Task: estimate the r²SCAN result for Mg4Pd3Cu (R-3m, no. 166).
Answer: imaginary dielectric function ε2 (interband only) at 0.5 eV 44, imaginary dielectric function ε2 (interband only) at 0.75 eV 11, imaginary dielectric function ε2 (interband only) at 1 eV 4.7, imaginary dielectric function ε2 (interband only) at 1.25 eV 2.9, imaginary dielectric function ε2 (interband only) at 1.5 eV 2.3 and imaginary dielectric function ε2 (interband only) at 2 eV 4.3

Q: What does r²SCAN give for Y2Ni3Cu (P63/mmc, no. 194)?
A: The imaginary dielectric function ε2 (interband only) at 0.5 eV is 68, the imaginary dielectric function ε2 (interband only) at 0.75 eV is 75, the imaginary dielectric function ε2 (interband only) at 1 eV is 41, the imaginary dielectric function ε2 (interband only) at 1.25 eV is 32, the imaginary dielectric function ε2 (interband only) at 1.5 eV is 32 and the imaginary dielectric function ε2 (interband only) at 2 eV is 25.

Q: What does r²SCAN give for Sm2Ni3Si5 (Ibam, no. 72)?
A: The imaginary dielectric function ε2 (interband only) at 3 eV is 15 and the imaginary dielectric function ε2 (interband only) at 5 eV is 11.

Task: estimate the r²SCAN result for TaMn4Al (F-43m, no. 216).
Answer: imaginary dielectric function ε2 (interband only) at 0.5 eV 92, imaginary dielectric function ε2 (interband only) at 0.75 eV 49, imaginary dielectric function ε2 (interband only) at 1 eV 47, imaginary dielectric function ε2 (interband only) at 1.25 eV 47, imaginary dielectric function ε2 (interband only) at 1.5 eV 41 and imaginary dielectric function ε2 (interband only) at 2 eV 31

Q: What does r²SCAN give for YAlGe (I4/mmm)?
A: The imaginary dielectric function ε2 (interband only) at 0.5 eV is 28, the imaginary dielectric function ε2 (interband only) at 0.75 eV is 21, the imaginary dielectric function ε2 (interband only) at 1 eV is 20, the imaginary dielectric function ε2 (interband only) at 1.25 eV is 24, the imaginary dielectric function ε2 (interband only) at 1.5 eV is 29 and the imaginary dielectric function ε2 (interband only) at 2 eV is 19.

Q: What does r²SCAN give for PrRe2 (P63/mmc, no. 194)?
A: The imaginary dielectric function ε2 (interband only) at 3 eV is 19 and the imaginary dielectric function ε2 (interband only) at 5 eV is 11.

Q: What does r²SCAN give for Pd6Cu5Al (Cmmm, no. 65)?
A: The imaginary dielectric function ε2 (interband only) at 0.5 eV is 25, the imaginary dielectric function ε2 (interband only) at 0.75 eV is 22, the imaginary dielectric function ε2 (interband only) at 1 eV is 33, the imaginary dielectric function ε2 (interband only) at 1.25 eV is 33, the imaginary dielectric function ε2 (interband only) at 1.5 eV is 30 and the imaginary dielectric function ε2 (interband only) at 2 eV is 18.

Q: What does r²SCAN give for Zr3RhGa3 (Cmcm, no. 63)?
A: The imaginary dielectric function ε2 (interband only) at 0.5 eV is 69, the imaginary dielectric function ε2 (interband only) at 0.75 eV is 39, the imaginary dielectric function ε2 (interband only) at 1 eV is 34, the imaginary dielectric function ε2 (interband only) at 1.25 eV is 31, the imaginary dielectric function ε2 (interband only) at 1.5 eV is 26 and the imaginary dielectric function ε2 (interband only) at 2 eV is 14.